Simulation summary

TaTlF₆ (R-3) by r2SCAN => ρ 5.32 g/cm3, E_coh per atom 5.10 eV atom⁻¹
Pd₃Ca₂Ge (R-3m) by r2SCAN => ρ 6.99 g/cm3, ΔE vs. competing phases -17 meV per atom, E_coh per atom 4.20 eV atom⁻¹, density of states at the Fermi level 0.27 per eV per atom
Ga₈MgCs₃ (I-4m2) by PBEsol => ρ 5.08 g/cm3, density of states at the Fermi level 0.37 per eV per atom
BeOsYH₆ (F-43m) by PBEsol => ρ 6.14 g/cm3, density of states at the Fermi level 0.21 per eV per atom
Sn₃Pt₂NiMg₃ (Imm2) by r2SCAN => ρ 8.06 g/cm3, ΔE vs. competing phases 11 meV per atom, E_coh per atom 4.00 eV atom⁻¹, density of states at the Fermi level 0.44 per eV per atom
AlK₂HTe₂ (Ibam) by r2SCAN+rVV10 => ρ 2.82 g/cm3, ΔE vs. competing phases 205 meV per atom, E_coh per atom 2.83 eV atom⁻¹
Rb₂SeBr₂Cl₄ (I4/mmm) by r2SCAN+rVV10 => ρ 3.54 g/cm3, ΔE vs. competing phases 4 meV per atom, E_coh per atom 2.68 eV atom⁻¹
CuLiS (P6₃/mmc) by r2SCAN+rVV10 => ρ 3.92 g/cm3, ΔE vs. competing phases 78 meV per atom, E_coh per atom 3.73 eV atom⁻¹
V₂Tl₂K₂O₇ (P-3m1) by r2SCAN => ρ 5.06 g/cm3, ΔE vs. competing phases -15 meV per atom, E_coh per atom 4.89 eV atom⁻¹
NbGaCl₇ (Immm) by r2SCAN+D4 => ρ 2.68 g/cm3, ΔE vs. competing phases 7 meV per atom
Al₂IrLi₃ (R3m) by r2SCAN => ρ 4.62 g/cm3, ΔE vs. competing phases 57 meV per atom, E_coh per atom 3.64 eV atom⁻¹, density of states at the Fermi level 0.28 per eV per atom
Ba2TiSnO6 (Amm2) by r2SCAN => ρ 6.55 g/cm3, ΔE vs. competing phases 0 meV per atom, E_coh per atom 5.84 eV atom⁻¹
ZrF3 (P4/n) by r2SCAN => ρ 5.01 g/cm3, ΔE vs. competing phases 98 meV per atom, E_coh per atom 5.78 eV atom⁻¹ [measured: ZrF3 (phase not stated): density = 4.26 g/cm³]
Bi₃Mg₄Na₄Sb (Pmc2₁) by r2SCAN+rVV10 => ρ 4.78 g/cm3, ΔE vs. competing phases 7 meV per atom, E_coh per atom 2.40 eV atom⁻¹
SeIBr2 (Imm2) by r2SCAN => ρ 4.19 g/cm3, ΔE vs. competing phases 105 meV per atom, E_coh per atom 1.61 eV atom⁻¹, density of states at the Fermi level 0.14 per eV per atom
YBrCl₄ (P2₁/m) by r2SCAN+rVV10 => ρ 3.37 g/cm3, ΔE vs. competing phases 9 meV per atom, E_coh per atom 3.68 eV atom⁻¹